Computed values

r2SCAN run on tetragonal Cu2LaSn2 (P4/nmm), (112) surface plane finished: non-dissociative CO2 adsorption energy with the r2SCAN functional = -1.09 eV